Crystal	Space group	Case	Method	Density of electronic states g(E) within roughly 0.4 eV on either side of the Fermi level [states/eV per atom]
ThSi2-type yttrium disilicide	No. 141	point defect Nb(Si), substitution level 1/20	HSE06	0.380